First-principles data

According to r2SCAN with the coupling to phonons, La₂Ni₃ZnSi₄ (#115) (spin-orbit: if heavy) has a Sommerfeld constant from r2SCAN with any spin-orbit coupling correction included of 14.92 mJ/(mol K²).

At the r²SCAN level, Al₂Si₂O₇ (#15) shows a r2SCAN electronic dielectric constant of 2.71.

According to r2SCAN+rVV10, BaPd₂Ge (#59) has a ρ_calc of 7.58 g/cm3, a formation energy with respect to competing phases of 29 meV/atom, a cohesive energy per atom of 4.50 eV/atom and an electronic DOS g(E_F) of 0.40 per eV per atom.

At the r²SCAN level, V₃N₂ (#31) shows a maximum on-site magnetic moment of 0.55 μB, a magnetisation μ_0M of 0.00 T and an abs(P(E_F)) of 0.00 %.